DFT results

Crystal & Space group & Functional & Remark & Energy of mixing from CaAt2 and CaI2 in the P-3m1 structure [meV/atom] \\
\hline
Ca3At2I4 & P-1 & r2SCAN+rVV10 & doubtful: it includes the strain energy of another functional's geometry & 1.082 \\